Computed values

r2SCAN+SOC run on VPdIr2Pt2 intermetallic (Cm), 2/2 superlattice finished: density of states within about 0.4 eV of the Fermi energy = 1.021 states/eV per atom
v2-sregTM run on TiCoPtAl intermetallic (Pmma) (remark: doubtful: the average over energy may be far from the value at the Fermi level itself, and can even change the other way) finished: density of states within about 0.4 eV of the Fermi energy = 0.743 states/eV per atom
vdW-DF3-opt1 run on CaGeN (P4/nmm) finished: density of states within about 0.4 eV of the Fermi energy = 0.168 states/eV per atom
r2SCAN+D3(BJ) run on hafnium titanium chloride HfTiCl6 (P-31m) finished: density of states within about 0.4 eV of the Fermi energy = 0.408 states/eV per atom